bare W(110), MoF6 adsorbed on a full inhibitor layer of 3-hexyne (bound by hexyne → C6H9* + ½ H2; 3.4 per nm²), less one molecule per cell,, 1.48 nm² cell by r2SCAN+rVV10 → shortest distance from the molecule's F to the surface's W 2.06 Å, height of the precursor's Mo above the undisturbed layer's top heavy atom -0.7 Å, net Bader charge of the adsorbed molecule -1.63 e